First-principles data

## TiSn$_3$SAsSe$_6$ (Cm), closely spaced dopants
rVV10 results
density of states within about 0.4 eV of the Fermi level: 0.305 states/eV per atom

## Ti$_7$Ni$_3$ (P6$_3$mc)
hybrid DFT (HSE06) results
density of states within about 0.4 eV of the Fermi level: 0.852 states/eV per atom

## CoGaGe (Pnma), substitutional arsenic impurity at the germanium site (As$_{Ge}$), 25% As-doped
AM05 results
density of states within about 0.4 eV of the Fermi level: 0.580 states/eV per atom

## VPd$_4$Cu$_3$ (Pmma), neutral vanadium-on-palladium antisite (site 1 of 2), periodic cell with 32 atoms
DFT (PBEsol) results
density of states within about 0.4 eV of the Fermi level: 0.819 states/eV per atom
spin polarisation near the Fermi level: -1.28 %
net spin moment of the cell: 0.534 μB
largest spin moment on one atom: 0.514 μB

## RuIrO$_4$ (I4$_1$md)
optPBE-vdW results
density of states within about 0.4 eV of the Fermi level: 0.494 states/eV per atom

## IrNi$_2$ (I4/mmm), substitutional platinum impurity at the iridium site (Pt$_{Ir}$), 5.88% Pt-doped
DFT (r2SCAN) results
density of states within about 0.4 eV of the Fermi level: 1.588 states/eV per atom

## Si$_7$C$_5$ (Pm), neutral silicon-site vacancy (V$_{Si}$) (site 7 of 7), periodic cell with 24 atoms
DFT (r2SCAN) results
density of states within about 0.4 eV of the Fermi level: 0.142 states/eV per atom

## Zr$_3$Zn$_3$N (Fd$\bar{3}$m), substitutional gallium impurity at the zinc site (Ga$_{Zn}$) (12-fold site), 1 out of 12
MGGAC results
density of states within about 0.4 eV of the Fermi level: 0.591 states/eV per atom

## Ti$_5$MnRh$_6$ (P2/m), neutral titanium-site vacancy (V$_{Ti}$) (next to 8 Rh and 4 Ti), periodic cell with 24 atoms
HISS results
density of states within about 0.4 eV of the Fermi level: 0.345 states/eV per atom
spin polarisation near the Fermi level: 16.64 %
net spin moment of the cell: 10.45 μB
largest spin moment on one atom: 4.426 μB

## Co$_5$In$_2$Ni (Cm)
HSE12s results
density of states within about 0.4 eV of the Fermi level: 0.183 states/eV per atom
spin polarisation near the Fermi level: 14.53 %
largest spin moment on one atom: 2.474 μB

## Hf$_6$NbC$_7$ (R$\bar{3}$m), neutral nitrogen at an interstitial site (N$_{i}$), periodic cell with 42 atoms
DFT (r2SCAN) results
density of states within about 0.4 eV of the Fermi level: 0.216 states/eV per atom

## Fe$_{12}$SiGe$_3$ (Pm$\bar{3}$m)
DFT (PBEsol) results
density of states within about 0.4 eV of the Fermi level: 0.900 states/eV per atom
spin polarisation near the Fermi level: 3.81 %
largest spin moment on one atom: 2.586 μB
magnetocrystalline anisotropy (positive for an easy axis): 0.000 meV/atom
magnetocrystalline anisotropy per volume (positive for an easy axis): 0.000 MJ/m³
orbital moment of the most magnetic element: 0.030 μB

## BaZnAlSi$_2$ (I$\bar{4}$m2), neutral barium-site vacancy (V$_{Ba}$), periodic cell with 25 atoms
hybrid DFT (HSE06) results
density of states within about 0.4 eV of the Fermi level: 0.234 states/eV per atom

## Ca$_2$Pt$_7$CuP$_3$ (I$\bar{4}$m2)
DFT (r2SCAN) results
density of states within about 0.4 eV of the Fermi level: 0.410 states/eV per atom

## Ti$_2$TaFe (P4/mmm)
DFT (r2SCAN) results
density of states within about 0.4 eV of the Fermi level: 0.774 states/eV per atom

## Ba5Ca (P4/mmm), neutral He interstitial, 24-atom cell
TM results
density of states within about 0.4 eV of the Fermi level: 1.533 states/eV per atom

## PtNi2Ag3O6 (C2/m)
r2SCAN+rVV10 results
density of states within about 0.4 eV of the Fermi level: 0.328 states/eV per atom
spin polarisation near the Fermi level: 89.13 %
largest spin moment on one atom: 1.374 μB

## CaPd$_2$Ag$_4$ (I4/mmm), neutral silver-on-palladium antisite (Ag$_{Pd}$), periodic cell with 28 atoms
HISS results
density of states within about 0.4 eV of the Fermi level: 0.241 states/eV per atom

## antiperovskite Yb3SnO (Pm-3m), Sb substituting for Sn, 1 in 8
DFT (r2SCAN) results
remark: doubtful
density of states within about 0.4 eV of the Fermi level: 5.056 states/eV per atom

## WMo$_9$Ge$_6$ (C2), neutral nitrogen at an interstitial site (N$_{i}$), periodic cell with 32 atoms
DFT (r2SCAN) results
density of states within about 0.4 eV of the Fermi level: 0.662 states/eV per atom

## Rh$_2$ZnIn$_2$ (P4/mbm), neutral zinc-on-indium antisite (Zn$_{In}$), periodic cell with 30 atoms
DFT (r2SCAN) results
density of states within about 0.4 eV of the Fermi level: 0.374 states/eV per atom

## Mg12In3Ga (P4/mmm), Zn substituting for Mg (site 4 of 5), 1 in 48
DFT (PBEsol) results
density of states within about 0.4 eV of the Fermi level: 0.381 states/eV per atom

## IrNi3Ge2 (Pmc21), Al substituting for Ge (next to 4 Ir and 5 Ni), 1 in 8
r2SCAN+rVV10 results
density of states within about 0.4 eV of the Fermi level: 0.454 states/eV per atom

## PdAgTl2Cl6 (Fm-3m), neutral Ag vacancy, 40-atom cell
hybrid DFT (HSE06) results
remark: doubtful: the run may have ended in a false, metastable or unconverged electronic or spin state
density of states within about 0.4 eV of the Fermi level: 0.143 states/eV per atom

## ZrPd14In (P4/mmm)
DFT (PBEsol) results
density of states within about 0.4 eV of the Fermi level: 1.068 states/eV per atom

## Sc$_2$In$_3$ (P4/m), neutral indium-site vacancy (V$_{In}$) (next to 8 In and 4 Sc), periodic cell with 30 atoms
DFT (r2SCAN) results
density of states within about 0.4 eV of the Fermi level: 0.624 states/eV per atom

## TaNbMo$_2$C$_2$ (P3m1)
hybrid DFT (HSE06) results
density of states within about 0.4 eV of the Fermi level: 0.299 states/eV per atom

## Cu3Ni3Sn2 (Pm)
DFT (r2SCAN) results
density of states within about 0.4 eV of the Fermi level: 0.484 states/eV per atom
energy of mixing from Cu3Sn and Ni3Sn in the Pmmn structure: 1.913 meV/atom

## Co$_3$GaAl$_3$ (R$\bar{3}$m), neutral gallium-on-cobalt antisite (Ga$_{Co}$), periodic cell with 28 atoms
HSE12s results
density of states within about 0.4 eV of the Fermi level: 0.188 states/eV per atom
spin polarisation near the Fermi level: -2.37 %
net spin moment of the cell: 14.78 μB
largest spin moment on one atom: 1.653 μB

## Mo10Si5P (C2), neutral Mo vacancy (6-fold site), 32-atom cell
WC results
density of states within about 0.4 eV of the Fermi level: 0.646 states/eV per atom

## L12 TiPd$_3$ (Pm$\bar{3}$m), substitutional cadmium impurity at the palladium site (Cd$_{Pd}$), 1 out of 24
hybrid DFT (HSE06) results
density of states within about 0.4 eV of the Fermi level: 0.788 states/eV per atom

## LaRh$_2$P$_2$ (P4/nmm)
AM05 results
density of states within about 0.4 eV of the Fermi level: 0.541 states/eV per atom